| Compound | Space group | Case | Theory | Result |
|---|---|---|---|---|
| rhombohedral CrCo₇As₂₄ | R-3 | - | DFT-r2SCAN | ρ_calc 6.67 g/cc; formation energy ΔE_cp relative to the most competing phases 13 meV per atom; cohesion energy 3.56 eV per atom; Fermi-level density of states 0.01 per eV per atom |
| tetragonal EuNi₂As₂ | P4/nmm | - | DFT-r2SCAN | ρ_calc 8.40 g/cc; formation energy ΔE_cp relative to the most competing phases -24 meV per atom; cohesion energy 4.24 eV per atom; Fermi-level density of states 0.76 per eV per atom |
| MgZnAl2As2Te2 | Pmc21 | - | DFT-r2SCAN | ρ_calc 4.29 g/cc; formation energy ΔE_cp relative to the most competing phases 71 meV per atom; cohesion energy 3.23 eV per atom |
| trigonal Pt₃Te₈ | P-3m1 | - | DFT-r2SCAN | ρ_calc 8.99 g/cc; formation energy ΔE_cp relative to the most competing phases 83 meV per atom; cohesion energy 3.47 eV per atom; Fermi-level density of states 0.56 per eV per atom |
| orthorhombic Rb₁₇Na₆InAl₈F₄₈ | Immm | - | DFT-r2SCAN | ρ_calc 3.93 g/cc; formation energy ΔE_cp relative to the most competing phases 19 meV per atom; cohesion energy 4.56 eV per atom |
| tetragonal Ta₇S₂ | I4/mmm | - | r2SCAN+rVV10 | ρ_calc 14.20 g/cc; cohesion energy 7.65 eV per atom; Fermi-level density of states 0.562 per eV per atom |
| orthorhombic TlIn₁₆Se₇S₁₆ | Pmm2 | without spin polarization | HSEsol | ρ_calc 4.30 g/cc |
| Hf4Sn2N3 | C2/m | - | DFT-r2SCAN | ρ_calc 11.76 g/cc; cohesion energy 6.42 eV per atom; Fermi-level density of states 0.349 per eV per atom |